Simulation summary

Q: What does PBEsol ΔSCF on r²SCAN+rVV10 geometries give for a surface O atom (bonded to H and Si; donating an H bond to O; level with the surface's top heavy atom; one of 2 alike) of SiO₂ (amorphous, 4.1 surface OH per nm²) (remark: its lab check passed, but had no case like this; one small patch, and a learned potential made the glass; the surface is metastable, as it has a lower form)?
A: The core-level O 1s binding energy (from the vacuum level, calibrated to one measured line) is 537.79 eV and the core-level O 1s binding-energy shift (relative to the substrate's own line) is -0.37 eV.